| compound | symmetry | system | functional | remark | result |
|---|---|---|---|---|---|
| C$_{3}$S$_{2}$ | Cmce | shear strain of +1.5% between the [100] and [010] directions | GAM | - | calculated band gap E$_{g}$ 2.16 eV |
| CoH$_{6}$Rb$_{3}$ | Fm$\bar{3}$m | - | AM05 | - | effective mass of electrons 0.67 mₑ |
| AuF$_{6}$Rb | R$\bar{3}$m | - | DFT-PBEsol | - | incompressibility 16 GPa |
| Ag$_{2}$MgSc$_{4}$Zn | R$\bar{3}$m | - | vdW-DF2 | - | mean atomic volume 21.5 A^3/atom |
| trirutile LiNbO$_{6}$W | - | - | MS2 | - | calculated band gap E$_{g}$ 2.68 eV |
| Ti2Sn | P63/mmc | -2.4% biaxial strain in the (10-10) plane | DFT-HSE06 | - | strain energy 17.93 meV/atom; mean biaxial stress (tension positive) -7.019 GPa |
| TlNiScF6 | P312 | - | DFT-PBEsol | - | formation energy from the elements -2.66 eV per atom |
| OPZr$_{3}$ | R$\bar{3}$ | R$\bar{3}$ ordering, 25% unlike pairs | DFT-r2SCAN | - | cell length a 5.923 Å; length of lattice vector c 17.17 Å; crystallographic density D$_{x}$ 6.123 g cm⁻³; average nearest-neighbor distance 2.322 Å |
| BiNb$_{2}$S$_{6}$ | C2/m | (001) in-plane biaxial strain of -1.5%, no out-of-plane cell relaxation | PET-MAD-S 1.6 (machine-learned potential) | - | strain energy 5.939 meV/atom; mean biaxial stress (tension positive) -2.764 GPa |
| ordered Hf$_{0.2}$Ti$_{0.8}$N | I4/mmm | [110] axis strained uniaxially by +1.5% | BEEF-vdW | - | density of states within about 0.2 eV of the Fermi energy 0.444 states/eV per atom |
| Ta$_{2}$W$_{8}$Zr | C2/m | - | DFT-r2SCAN | - | average nearest-neighbor distance at the 8-coordinate Zr site 2.838 Å |
| C$_{24}$H$_{16}$F$_{4}$I$_{2}$N$_{2}$ | P$\bar{1}$ | - | vdW-DF-cx | doubtful: the k-points may have missed a band edge, or a crossing of bands | effective mass of electrons 8.06 mₑ |
| Cu$_{4}$SSn$_{2}$Te$_{5}$ | Cm | - | DFT-r2SCAN | - | formation energy from the elements -0.10 eV per atom |
| TiCr2S6 | C2/m | +1.5% uniaxial strain along [010] | DFT (LDA) | - | net magnetic moment μ 0.49 Bohr magnetons per atom |
| WNb3S7Te | Pm | at 1.5 GPa | r²SCAN+rVV10 | - | cell length a 5.757 Å; b lattice parameter 3.329 Å; length of lattice vector c 12.31 Å; crystallographic density D$_{x}$ 5.731 g cm⁻³; average nearest-neighbor distance 2.463 Å; minimum first-shell distance around S 2.396 Å |
| C8H12S4 | P-1 | - | mBEEF | - | calculated band gap E$_{g}$ 1.92 eV |